* sulvanite-type Cu3TaS4 [P-43m]: r²SCAN smallest principal value of the conduction-band effective mass tensor 1.264 m_e, largest principal value of the conduction-band effective mass tensor 1.264 m_e, electron effective mass for density of states calculations 2.948 m_e, CB to CB+1 separation ΔE at the CBM k-point 0.67 eV, mh* along the lightest direction 0.988 m_e, maximum eigenvalue of the hole effective-mass tensor 0.988 m_e
* cubic perovskite RbTaO3: r²SCAN smallest principal value of the conduction-band effective mass tensor 0.462 m_e, largest principal value of the conduction-band effective mass tensor 0.462 m_e, electron effective mass for density of states calculations 1.775 m_e, CB to CB+1 separation ΔE at the CBM k-point 0.00 eV, mh* along the lightest direction 2.099 m_e, maximum eigenvalue of the hole effective-mass tensor 2.099 m_e
* lithium lead oxide (Li2PbO2) [Fdd2]: GGA-PBE smallest principal value of the conduction-band effective mass tensor 0.455 m_e, largest principal value of the conduction-band effective mass tensor 0.624 m_e, electron effective mass for density of states calculations 0.496 m_e, CB to CB+1 separation ΔE at the CBM k-point 0.70 eV, mh* along the lightest direction 1.445 m_e, maximum eigenvalue of the hole effective-mass tensor 2.571 m_e
* lanthanum indium iodide (LaIn2I5) [Amm2]: a calculation of effective masses (r2SCAN on HSE06+D3's structure, without spin-orbit coupling) smallest principal value of the conduction-band effective mass tensor 2.14 m_e, electron effective mass for density of states calculations 3.52 m_e, CB to CB+1 separation ΔE at the CBM k-point 0.24 eV, minimum energy separation to the next conduction band for states near the CBM 0.07 eV, splitting between the spin-up and spin-down conduction band minima 0.00 eV, mean hole effective mass mh* 0.47 m_e
* Th2SnN2S2 [R-3m]: r²SCAN smallest principal value of the conduction-band effective mass tensor 0.66 m_e, largest principal value of the conduction-band effective mass tensor 6.29 m_e, electron effective mass for density of states calculations 2.96 m_e, CB to CB+1 separation ΔE at the CBM k-point 0.86 eV, minimum energy separation to the next conduction band for states near the CBM 0.68 eV, mh* along the lightest direction 0.35 m_e
* SbSI [C2/m]: r²SCAN smallest principal value of the conduction-band effective mass tensor 0.33 m_e, largest principal value of the conduction-band effective mass tensor 5.38 m_e, electron effective mass for density of states calculations 1.13 m_e, CB to CB+1 separation ΔE at the CBM k-point 0.39 eV, minimum energy separation to the next conduction band for states near the CBM 0.22 eV, mh* along the lightest direction 0.92 m_e
* ThOS [P4/nmm]: r²SCAN smallest principal value of the conduction-band effective mass tensor 0.42 m_e, largest principal value of the conduction-band effective mass tensor 1.00 m_e, electron effective mass for density of states calculations 0.55 m_e, CB to CB+1 separation ΔE at the CBM k-point 1.36 eV, minimum energy separation to the next conduction band for states near the CBM 1.25 eV, mh* along the lightest direction 0.81 m_e
* Sn2TeI2 [R-3m]: a calculation of effective masses (r2SCAN on HSE06+D3's structure, without spin-orbit coupling) smallest principal value of the conduction-band effective mass tensor 0.22 m_e, largest principal value of the conduction-band effective mass tensor 1.08 m_e, electron effective mass for density of states calculations 0.33 m_e, CB to CB+1 separation ΔE at the CBM k-point 0.38 eV, minimum energy separation to the next conduction band for states near the CBM 0.31 eV, mean hole effective mass mh* 0.25 m_e
* Si2PH [Pnma]: r²SCAN smallest principal value of the conduction-band effective mass tensor 0.37 m_e, largest principal value of the conduction-band effective mass tensor 5.30 m_e, electron effective mass for density of states calculations 1.78 m_e, CB to CB+1 separation ΔE at the CBM k-point 0.10 eV, minimum energy separation to the next conduction band for states near the CBM 0.00 eV, mh* along the lightest direction 0.84 m_e
* ScOI [Pmmn]: r²SCAN smallest principal value of the conduction-band effective mass tensor 0.74 m_e, electron effective mass for density of states calculations 2.78 m_e, CB to CB+1 separation ΔE at the CBM k-point 0.72 eV, minimum energy separation to the next conduction band for states near the CBM 0.64 eV, mh* along the lightest direction 0.37 m_e, valence-band DOS effective mass 3.76 m_e
* BiIrBr6 [R3]: r²SCAN smallest principal value of the conduction-band effective mass tensor 1.66 m_e, largest principal value of the conduction-band effective mass tensor 2.42 m_e, electron effective mass for density of states calculations 6.01 m_e, CB to CB+1 separation ΔE at the CBM k-point 0.46 eV, minimum energy separation to the next conduction band for states near the CBM 0.17 eV, mh* along the lightest direction 5.44 m_e
* sodium lead arsenide (NaPbAs) [P63mc]: r²SCAN smallest principal value of the conduction-band effective mass tensor 0.22 m_e, largest principal value of the conduction-band effective mass tensor 0.32 m_e, electron effective mass for density of states calculations 0.83 m_e, CB to CB+1 separation ΔE at the CBM k-point 1.32 eV, minimum energy separation to the next conduction band for states near the CBM 0.91 eV, mh* along the lightest direction 0.17 m_e